crystal; case; theory; remark; ΔETS relative to the clean surface (gas-phase reference for both) [eV]
the reaction Mo(C6H6)(CO)3* + O* → Mo(C6H6)(CO)2* + CO2* on Mo(110) precovered with 9.1 O per nm²; 1.75 nm² cell; rev-vdW-DF2; "this method missed its lab check on clean surfaces' barriers; the barrier may be far too high, as the path may not begin at the reactant's lowest pose; the clean surface's cell may differ in width; the clean surface's value is doubtful"; 3.47
the reaction RhF6* → RhF5* + F* on Rh(111) precovered with 9.9 F per nm²; 1.01 nm² cell; r2SCAN+rVV10//rev-vdW-DF2; "the same calculation in rev-vdW-DF2 missed its lab check on clean surfaces' barriers; the energy of spin polarization is rev-vdW-DF2's; the slab's lower magnetic state isn't used; may be off by tenths of an eV, from the treatment of spin; it binds differently on the clean surface"; 2.73
the reaction Ru(cymene)(chd)* → Ru(cyclo[C(CH(CH2)(CH3))CHCHC(CH3)CHCH])(chd)* + H* on Ru(10-15) precovered with 5.9 O per nm²; 1.69 nm² cell, chd: 1,3-cyclohexadiene, cymene: p-cymene; r2SCAN+rVV10//rev-vdW-DF2; "the same calculation in rev-vdW-DF2 missed its lab check on clean surfaces' barriers; the layer rearranges into a higher form than its reference, and a lower one may exist; the search may have missed a lower arrangement of the layer; the clean surface was searched harder than the layer"; 2.56
reaction Ir(MeCp)(cod)* → Ir(cyclo[C(CH2)CHCHCHCH])(cod)* + H* on Ir(211) precovered with 7.7 CO per nm²; 1.82 nm² cell, cod: 1,5-cyclooctadiene; rev-vdW-DF2; "this method missed its lab check on clean surfaces' barriers; it binds differently on the clean surface"; 3.07